Calculated properties

| compound | space group | case | method | result |
|---|---|---|---|---|
| tetragonal VAu₄ | I4/m | - | GGA-PBE | calculated Eg 0.00 eV |
| Cd2SeTe | P-4m2 | Sb substituting for Te, 25% Sb | GGA-PBEsol | calculated E_gap (HOMO-LUMO) 0.000 eV |